Task: estimate the r2SCAN ΔSCF result for the Y_La-Sr_La associate in A-type La₂O₃ (charge -1, atom: O with 1 Y at 2.22 Å, 2 La at 2.33 to 2.42 Å and 1 Sr at 2.45 Å, 2.2 Å from the defect) (remark: such values missed their lab check).
Answer: ΔEB(O 1s) relative to the same site in the perfect lattice -0.26 eV, O 1s XPS chemical shift vs. the mean of all oxygen sites in the defect-free crystal -0.13 eV, initial-state component of the oxygen 1s XPS chemical shift, referenced to the same crystallographic site in the defect-free host -0.37 eV and screening contribution to the O 1s binding-energy shift with respect to the corresponding site in the pristine crystal 0.11 eV